First-principles data

Formula, Case, Theory, Remark, Mean differential reaction energy over the range from zero to this coverage [eV]
"4H-polytype SiC(000-1) with a single H on each top C atom, after it has adsorbed 2.0 H per nm²", "reaction 1/2 H2(g) → H(surface), 0.98 nm² slab cell", (RPA+rSE)@PBEsol//r²SCAN+rVV10, "r2SCAN+rVV10 missed its lab check on metals; a rebuilt layer, which a real surface needn't reach; on the hexagonally stacked one of this polytype's two terraces", 0.35
"initially bare ZrN(100), after adsorbing 19.1 S per nm²", "reaction S(g) → S(surface), 0.84 nm² cell", r²SCAN+rVV10, "not checked against measurements; a rebuilt layer, which a real surface needn't reach; the slab may be too thin", -3.93